crystal & system & functional & remark & saddle-point energy measured from the neutral passivated site and a gas-phase H$_{2}$O molecule at infinite separation [eV] \\
\hline
SiO$_{2}$ on pseudomorphic Si$_{0.75}$Ge$_{0.25}$(001) with the in-plane lattice constant of Si & Si dangling bond (backed by two Si and one Ge, a model of the Pb1 centre) near the interface, 1.0 Å into the Si0.75Ge0.25 from interface 1, total charge 0, reaction: Si-F + H2O → Si-OH + HF & r2SCAN & one path at one site in one model; a higher saddle may be missing; not checked against measurements & 1.19 \\